{"formula": "the gas-phase dissociation W(CO)2 → W(CO) + CO", "xc": "PBE0-D3(BJ)//ωB97X-D3(BJ)", "remark": "not checked against measurements; a ground state's spin is unsure", "bond dissociation energy at 0 K [eV]": 2.32}